Computed values

We ran r²SCAN+rVV10 on Na4SrGe2Se6 in C2 and found that its mean electron effective mass is 0.72 m_e. When AgSbOSe in P4/nmm is calculated with r²SCAN, the mean electron effective mass is 0.20 m_e. We ran r²SCAN+rVV10 on TlRuO3 in #148 and found that its mean electron effective mass is 5.50 m_e. We ran r²SCAN on CaBePF in #129 and found that its mean electron effective mass is 0.48 m_e. We ran r²SCAN on BaTaH7 in #4 and found that its mean electron effective mass is 1.00 m_e. We ran r²SCAN+U on MgNi2(SeO3)2Cl2 in #12 and found that its mean electron effective mass is 17.00 m_e. We ran r²SCAN+U on AgCoRhF6 in P312 and found that its mean electron effective mass is 3.70 m_e. We ran r²SCAN+rVV10 on CsErSnI6 in #149 and found that its mean electron effective mass is 1.90 m_e.